Calculations on MnCoGe2 (space group P21) with DFT-r2SCAN yield a max. atomic moment of 2.74 μB, a spontaneous magnetization of 0.00 T, an absolute spin polarisation at the Fermi level of 0.0 % and a lowest energy among non-FM spin configurations, referenced to FM of -17 meV per magnetic atom. Calculations on NpNi₂Si₂ (neptunium nickel silicide) (space group I4/mmm, No. 139) with DFT-PBE yield a max. atomic moment of 3.34 μB, a spontaneous magnetization of 0.00 T, an absolute spin polarisation at the Fermi level of 0.0 % and a lowest energy among non-FM spin configurations, referenced to FM of -70 meV per magnetic atom. Calculations on V₅CP₃ (space group P6₃/mcm, No. 193) with DFT-PBE yield a ρ of 5.72 g/cm3, an energy relative to competing phases of 57 meV atom⁻¹, a crystal binding energy relative to isolated atoms of 5.77 eV/atom and a DOS at the Fermi level of 0.80 per eV per atom. With DFT-PBE, we obtain for Ho₃W₂B₁₀ (holmium tungsten boride) (space group C2/m, No. 12) a formation energy of -0.5 eV/atom. With DFT-PBEsol, we obtain for Li₁₃Sb₃Te₂ (space group I4/mmm, No. 139) a formation energy of -0.8 eV/atom. Calculations on TlCrICl₂ (space group I4/m, No. 87) with DFT-PBE yield a max. atomic moment of 2.92 μB, a spontaneous magnetization of 0.00 T and a lowest energy among non-FM spin configurations, referenced to FM of -283 meV per magnetic atom. With DFT-r2SCAN, we obtain for LiMgRhCl₆ (lithium magnesium rhodium chloride) (space group P2/c, No. 13) (element: Li) a hull distance of the fully Li-depleted structure of 100 meV atom⁻¹. With r²SCAN+U, we obtain for Li2CoCrO4 (space group R-3m) a max. atomic moment of 2.38 μB, a spontaneous magnetization of 0.00 T and a lowest energy among non-FM spin configurations, referenced to FM of -86 meV per magnetic atom.